Computed values

Compound & Space group & Method & Phonon free energy at 50 K [meV/atom] & Phonon free energy at 100 K [meV/atom] & Phonon free energy at 200 K [meV/atom] & Phonon free energy at 298 K [meV/atom] & Phonon free energy at 600 K [meV/atom] & Phonon free energy at 1000 K [meV/atom] \\
\hline
LiZnPO4 & Pna21 & r2SCAN meta-GGA & 88 & 87 & 79 & 65 & -9 & -160 \\
langasite-type Ba$_{3}$Fe$_{3}$TaSi$_{2}$O$_{14}$ & - & r2SCAN+U & 69 & 67 & 56 & 37 & -55 & -232 \\
YTeO$_{3}$(NO$_{3}$) & No. 64 & r2SCAN+rVV10 & 83 & 81 & 70 & 52 & -37 & -207 \\
ZrTiS6 & Pm & r2SCAN+rVV10 & 45 & 43 & 30 & 8 & -100 & -302 \\
Magnéli phase Ti$_{7}$O$_{13}$ & - & r2SCAN+U & 71 & 70 & 64 & 51 & -25 & -181 \\
RbLaSi(CN2)4 & I-4 & r2SCAN meta-GGA & 108 & 105 & 93 & 73 & -16 & -183 \\
SrNbF$_{7}$ (strontium niobium fluoride) & No. 11 & r2SCAN meta-GGA & 54 & 51 & 39 & 17 & -86 & -280 \\
Al$_{2}$SnTe (aluminum tin telluride) & No. 122 & r2SCAN+rVV10 & 33 & 28 & 8 & -23 & -160 & -401 \\